compound & symmetry & theory & result \\
\hline
C12H12O3S & P-1 & r²SCAN+rVV10 & hole mass (at 11° from the normal to the bc plane) 3.6 m_e; hole mass (at 3° from [01−1]) 11 m_e; hole mass (at 16° from [011]) 18 m_e \\
Pd8AlBi2 & C2/m & r²SCAN & states at the Fermi level 0.35 per eV per atom \\
triclinic C$_{15}$H$_{13}$N$_3$OS$_2$ & P$\bar{1}$ & r²SCAN+rVV10 & mean electron effective mass 3.90 m_e \\
LiYbBi & P63mc & r²SCAN+rVV10 & states at the Fermi level per eV per atom of its element (Yb 5d) 0.13; states at the Fermi level per eV per atom of its element (Yb 4f) 0.49; states at the Fermi level per eV per atom of its element (Bi 6s) 0.002; states at the Fermi level per eV per atom of its element (Bi 6p) 0.038 \\